DFT results

A neutral Sb atom on Si's site in H-covered Si(001)-2×1, strained by +3.0% in its plane (2.51 nm² cell) was studied in r2SCAN+rVV10 (remark: this method missed its lab check), where its ΔE(9→top), negative when favorable equals 0.29 eV, its E$_{seg}$(9→2), negative = favourable equals -0.11 eV, its segregation energy to the 3rd atomic layer from the 9th, between the dimer rows (negative = energetically favored) equals -0.14 eV, its ΔE(9→3) under a dimer row, negative when favorable equals 0.09 eV, its energy of the atom in the fourth layer between the dimer rows relative to the ninth layer equals -0.12 eV and its segregation energy from layer 9 to layer 4 (beneath a dimer row), negative if favorable equals 0.09 eV.
A neutral C atom on Si's site in Cl-covered Si(001)-2×1 (2.36 nm² cell) was studied in rev-vdW-DF2//r2SCAN+rVV10 (remark: r2SCAN+rVV10 missed its lab check), where its ΔE(9→top), negative when favorable equals 0.76 eV, its E$_{seg}$(9→2), negative = favourable equals -0.48 eV, its segregation energy to the 3rd atomic layer from the 9th, between the dimer rows (negative = energetically favored) equals 0.35 eV, its ΔE(9→3) under a dimer row, negative when favorable equals -0.42 eV, its energy of the atom in the fourth layer between the dimer rows relative to the ninth layer equals 0.24 eV and its segregation energy from layer 9 to layer 4 (beneath a dimer row), negative if favorable equals -0.38 eV.